First-principles data

At the Boltzmann equation in r2SCAN+U, with Au's mass set to 107.9 level, Cu$_3$AuO$_2$ (space group #166) (temperature: 300, mass of: Au, mass: 107.9) shows a Tr(κ$_{ph}$)/3 at T = 300 K from the phonon Boltzmann equation at the r2SCAN+U level, with one atomic species assigned a different mass of 2.93 W m⁻¹ K⁻¹, a largest principal value of the r2SCAN+U BTE lattice thermal conductivity tensor at 300 K after mass substitution on one element of 3.16 W m⁻¹ K⁻¹, a κ$_{lat}$ along the lowest-conductivity axis (T = 300 K, BTE, r²SCAN+U, mass of one atomic species changed) of 2.45 W m⁻¹ K⁻¹, a ratio of highest to lowest directional lattice thermal conductivity at 300 K from the Boltzmann transport equation with r2SCAN+U and a modified atomic mass for one element of 1.29, an average isotopically pure lattice thermal conductivity at 300 K (BTE, r2SCAN+U, atomic mass of one element modified) of 2.95 W m⁻¹ K⁻¹ and a r2SCAN+U BTE mode-averaged phonon linewidth normalized by frequency at 300 K with mass substitution on one element of 4.29 %.